Calculated properties

Formula, Case, Functional, Remark, Result
proton bound to oxygen at the 180-degree domain wall on (100) in polar orthorhombic (Pca21) Hf0.5Zr0.5O2, "tetragonal mode preserved across the wall, polar layers in registry, layered cation order along c, q = +1, defect at (0.25, 0.25, 0.25) in the nonpolar parent cell, 4-fold coordinated O site, one defect per 51 Å² of wall, wall motion with O remaining in its cation tetrahedron", LDA on r2SCAN+rVV10 geometries, "not checked against measurements; the proton changes its anion as the wall passes; the fixed cell favours places midway through a step; depends on the cell's width; a lower path may be missing; a well on the path isn't counted; uncorrected for its images' field, which can attract the wall; the defect changes its form as the wall passes", barrier for the wall to step through the defect (easier direction) 0.311 eV; barrier for the wall to step through the defect (harder direction) 0.319 eV
clean (100) surface of TiN, "MoF6 adsorbed on a full inhibitor layer of aniline (bound by aniline → C6H6N* + ½ H2; 4.5 per nm²), less one molecule per cell,, lateral cell area: 1.78 nm²", optB88-vdW//r2SCAN+rVV10, "not checked against measurements; it binds more strongly between the inhibitors; the adsorbed precursor is ionized, so this holds only at about one per cell", molecular adsorption energy (negative if bound) -1.36 eV